With DFT-PBEsol, we obtain for a cluster of 4 nickel atoms on an octahedrally coordinated (1T) PtSe2 monolayer (no chemical reaction with the support) (remark: the same calculation in r2SCAN+rVV10 missed its lab check; rests on an intact structure that is metastable against reacting with the surface) an energy difference between heaped or upright and flat-lying structures (former minus latter) of 0.24 eV.